First-principles data

r²SCAN on r²SCAN+rVV10 geometries gives a C atom (in CHO2; bonded to H and 2 O) of reacted HCOOH (split into CHO2 (on Y) and H (on O)) on uncovered (111) face of Y₂O₃ in its bixbyite form (coverage 0.52 per nm²) (remark: other products may be lower) a Bader charge of C (ground state) of 1.66 e.
r²SCAN+rVV10 predicts that the band of the bend of OH bonded to Ga (mixed with the bend of OH bonded to two Zn; one mode per cell) at the reacting site before the step O-H* + O-SiH3* → (O)2SiH2* + H2 (earlier: SiH3(NiPr2) binds at O-H and loses NiPr2 as HNiPr2) on OH-terminated amorphous InGaZnO₄ (6.9 OH nm⁻²) (1.2 nm² cell) (remark: not checked against measurements; one small patch, and a learned potential made the glass) has an infrared intensity (per cell, field normal to the surface) of 6.1 km/mol.
HSE06 on r²SCAN geometries predicts that a Zn atom (bonded to 4 O; 2.77 Å from the defect) at an O vacancy with one H 2.5 Å away (charge +1; as H on metal; the missing O was bonded to 3 Ga; the metals nearest to the vacant site are Ga at 1.8 Å, Ga at 2.2 Å, Ga at 2.3 Å, Zn at 2.8 Å and Ga at 3.1 Å) in amorphous mixed oxide of indium, gallium and zinc in the atomic proportions 1:4:1 (remark: such values missed their lab check; a learned potential made the glass) has a quadrupole coupling C_Q of ⁶⁷Zn of 26.7 MHz.
RPBE//rev-vdW-DF2 gives the reaction SiCl4* → SiCl3* + Cl* on Si-terminated ZrSi2(021) (axes c < a < b) (remark: DFT didn't follow the whole path) an energy of the transition state relative to the gas-phase reactant of 0.95 eV.
rev-vdW-DF2 gives Pt(CH3)3Cp adsorbed on Si-terminated PtSi(011) (axes b < a < c) precovered with 5.7 Cl per nm² (1.58 nm² cell) (remark: this method missed its lab check on clean surfaces; it binds differently on the clean surface) a change in adsorption energy from the clean surface (positive if weaker) of 0.40 eV.
HISS predicts that near-interface V_O in a HfO₂/SiO₂/Si(110) heterostructure (0.8 Å into the amorphous SiO2 from interface 1, the upper (110) face of Si against SiO2, at a site bonded to 2 Si) (remark: one site in one model; one charge is only metastable; the same calculation in HSE06 missed its lab check) has a transition level above valence band of Si (+2/+1) of -0.04 eV.
transition-state theory on rev-vdW-DF2//r²SCAN+rVV10 predicts that the reaction MoCl5 → MoCl4* + Cl* (dissociative adsorption) on bare Pd(111) surface (1.05 nm² cell) (remark: r2SCAN+rVV10 missed its lab check on barriers; its electronic state is in doubt) has a log10 of the rate constant of crossing the barrier in s⁻¹ (from the adsorbed state, 100 °C) of 11.5, a log10 of the rate constant of crossing the barrier in s⁻¹ (from the adsorbed state, 200 °C) of 11.8, a log10 of the rate constant of crossing the barrier in s⁻¹ (from the adsorbed state, 300 °C) of 12.0 and a log10 of the rate constant of crossing the barrier in s⁻¹ (from the adsorbed state, 400 °C) of 12.1.
PBEsol on r²SCAN geometries gives vacancy-assisted Ta migration in TiB₂ (P6/mmm) (on Ti's site, paired with a vacancy of Ti) (remark: not checked against measurements; activation energies built on it missed their lab check) a migration barrier (within the (001) plane) of 7.78 eV, a upper bound on the migration barrier (in all three dimensions) of 10.93 eV and a top of the highest hop in which the guest moves (above the lowest guest-vacancy pair) of 7.78 eV.